First-principles data

Within r²SCAN on r²SCAN+rVV10 geometries, reacted 3-hexyne (turned into C7H13 (with CH3 from the slab, on Si)) on a-SiO2 with 2.1 OSiMe3/nm² and 2.1 OH/nm² (surface coverage 0.69 nm⁻²) (remark: one small patch, and a learned potential made the glass; the surface is metastable, as it has a lower form; other products may be lower) is found to have an adsorbate-induced vacuum level shift relative to the adsorbate-free surface of 0.00 eV.